Simulation summary

According to DFT-r2SCAN, K at an interstitial site (K_i) in ZrO2 in P42/nmc (remark: this charge state isn't settled) has a Q_Bader(K), q = -1 of 0.55 e. According to r2SCAN on HSE06 geometries, a N interstitial (N_i) in β-Si3N4 in P63/m (charge +2, spin 1/2, about Cs symmetry, nucleus: N with 1 N at 1.17 Å and 1 Si at 1.74 Å, part of the defect and with the most spin) (remark: in a test radical the isotropic part was over 25% off the all-electron value) has an isotropic ¹⁴N hfcc of 41.7 MHz and a ¹⁴N anisotropic hyperfine constant b (A∥ = a + 2b) of 32.8 MHz.